Crystal, System, Theory, Remark, "ΔEB(Zn 1s, initial state) with respect to the pristine-film Zn average [eV]", Initial-state Zn 1s core-level shift (CLS) from the same atom's binding energy in the pristine structure [eV]
reduced-density amorphous InGaZnO₄ (ρ = 5.24 g cm⁻³), "Zn atom (neighbours O at 1.85, 1.92, 2.02 and 2.19 Å; nearest metal Zn at 2.76 Å; 2.3 Å from the defect) at an O vacancy (charge +2; the missing O was bonded to 2 In and 2 Zn; nearest metals In at 2.0 Å, Zn at 2.2 Å, Zn at 2.3 Å, Ga at 3.4 Å and Ga at 3.8 Å)", r2SCAN, "not checked against measurements; a learned potential made the glass; includes a lasting rearrangement of the glass; without the cell's charged background, about 0.2 eV higher per unit of positive charge; with the core hole its sign may differ", 0.91, 0.76
a-Ga-Zn-O (cation ratio Ga:Zn = 1:2), "Zn atom (bonded to 4 O; 3.92 Å from the defect) at an O vacancy holding two H (charge 0; as two H on metals; the missing O was bonded to 2 Ga and 1 Zn; nearest metals Ga at 1.8 Å, Zn at 2.0 Å, Zn at 2.5 Å, Zn at 2.6 Å and Zn at 3.5 Å)", r2SCAN, not checked against measurements; a learned potential made the glass; includes a lasting rearrangement of the glass; with the core hole its sign may differ, -0.09, 0.06
"amorphous multicomponent oxide with In, Ga and Zn cations in a mole ratio of 1:3:6", "Zn atom (bonded to 4 O; 3.69 Å from the defect) at an O vacancy (charge +2; the missing O was bonded to 1 In, 2 Ga and 1 Zn; nearest metals Zn at 2.3 Å, In at 2.6 Å, Ga at 2.8 Å, Ga at 2.9 Å and Ga at 3.1 Å)", r2SCAN, "not checked against measurements; a learned potential made the glass; without the cell's charged background, about 0.2 eV higher per unit of positive charge; with the core hole its sign may differ", 0.17, -0.30
amorphous In-Ga-Zn oxide (In:Ga:Zn = 1:1:4), "Zn atom (bonded to 4 O; 3.80 Å from the defect) at an O vacancy holding one H (charge -1; as H on metal; the missing O was bonded to 1 In, 1 Ga and 2 Zn; nearest metals Zn at 1.6 Å, In at 1.6 Å, Zn at 2.1 Å, Zn at 2.4 Å and Ga at 2.9 Å)", r2SCAN, "not checked against measurements; a learned potential made the glass; it may ionize in a larger cell; metals trap two of the electrons, and in HSE06 such forms are almost never as stable as charge +1; without the cell's charged background, about 0.2 eV higher per unit of positive charge; with the core hole its sign may differ", 0.15, 0.15
"amorphous multicomponent oxide with In, Ga and Zn cations in a mole ratio of 1:1:2", "Zn atom (bonded to 4 O; to 3 O without the defect; 3.86 Å from the defect) at an O vacancy holding two H (charge 0; as two H on metals; the missing O was bonded to 1 In, 1 Ga and 2 Zn; nearest metals In at 1.9 Å, Zn at 2.4 Å, Zn at 2.4 Å, Ga at 2.7 Å and Zn at 3.4 Å)", r2SCAN, not checked against measurements; a learned potential made the glass; includes a lasting rearrangement of the glass; with the core hole its sign may differ, 0.29, -0.44